Calculated properties

With r2SCAN+U fit to orders, Monte Carlo, we obtain for LiFeF4 [P-421m, tetragonal] (transition: Néel) a Néel temperature by the fit to orders of 95 K.

Calculations on Tl2NiMnCl6 [P4/mmm, tetragonal] with r2SCAN+U fit to orders, Monte Carlo yield a Néel temperature by the fit to orders of 226 K.

With r2SCAN+U fit to orders, Monte Carlo, we obtain for RbMnCl3 [Pm-3m, cubic] a Néel temperature by the fit to orders of 91 K. When it is measured, the Néel temperature is 112.5 K (cubic, high-pressure phase).

Calculations on KNiCoF6 [P2/m] with r2SCAN+U fit to orders, Monte Carlo yield a Néel temperature by the fit to orders of 352 K.

Calculations on CdCl2-type CoCl2 (transition: Néel) with r2SCAN+U+rVV10 fit to orders, Monte Carlo yield a Néel temperature by the fit to orders of 20 K. In the lab, CoCl2 (R-3m) shows a Néel temperature of 25 K (hexagonal layer, weighted mean of several measurement methods).

With r2SCAN+U+rVV10 fit to orders, Monte Carlo, we obtain for AgFeOBr2 [P21/c, monoclinic] (transition: Néel) a Néel temperature by the fit to orders of 206 K.

Calculations on LiVF3 [R-3, rhombohedral] (transition: Néel) with r2SCAN+U fit to orders, Monte Carlo yield a Néel temperature by the fit to orders of 173 K.

With r2SCAN+U+rVV10 fit to orders, Monte Carlo, we obtain for NiO [Fm-3m, cubic] (transition: Néel) a Néel temperature by the fit to orders of 337 K. Experimentally, NiO (Fm-3m) has a Néel temperature of 525 K (bulk).

Calculations on K2AgFeI6 [P21/c, monoclinic] (transition: Néel) with r2SCAN+rVV10 fit to orders, Monte Carlo yield a Néel temperature by the fit to orders of 93 K.

Calculations on RbAgNi2F6 [Fm-3m, cubic] with r2SCAN+U fit to orders, Monte Carlo yield a Néel temperature by the fit to orders of 189 K.

With r2SCAN+U fit to orders, Monte Carlo, we obtain for CsFeO2 [I-42d] a Néel temperature by the fit to orders of 844 K.